O vacancy with added S near the amorphous Al2O3/amorphous InGa3Zn2O8 interface (in the amorphous Al2O3, 0.7 Å away from interface 1) was studied in HSE06 hybrid DFT (remark: one site in one model; a lower structure may be missing; not checked against measurements), where its binding energy with respect to atomic S (positive = exothermic binding) at EF = EC of amorphous InGa3Zn2O8 equals 3.08 eV.